Simulation summary

Within r2SCAN, hexagonal Zr2CSb [P6_3/mmc, #194] is found to have a density of 7.277 g/cm³, a mean distance to the nearest neighbour of 2.509 Å, a lattice constant a of 3.459 Å, a lattice constant c of 13.93 Å and a mean distance from the Zr site to its 3 nearest neighbours of 2.340 Å.
Within r2SCAN, monoclinic SrH4O2Cl2 [C2/m, #12] is found to have a mean electronic relative permittivity of 2.257 and a long-wavelength refractive index (mean over directions) of 1.502. In experiments on SrH4O2Cl2 (C2/c), the refractive index is 1.594 (at 589 nm).